When hexagonal WTa2S4Se2 (P-6m2, No. 187) ((0001) plane strained biaxially by -4.5%, remaining dimensions unchanged) is calculated with r²SCAN+D3(BJ), the electronic density of states near the Fermi level (within about 0.2 eV) is 0.504 states/eV per atom, the E_strain is 72.82 meV atom⁻¹ and the average in-plane normal stress (+ tensile, − compressive) is -13.89 GPa.

When SrCu2O2 (I41/amd) is calculated with HSE06, the lattice parameter along the a axis is 5.498 Å, the lattice parameter c is 9.834 Å, the ρ is 5.513 g cm⁻³ and the mean nearest-neighbour distance is 1.968 Å. In the lab, it shows a = 5.48 Å (single crystal, X-ray diffraction) and a density of 5.54 g/cm³ (single crystal, X-ray density, X-ray diffraction).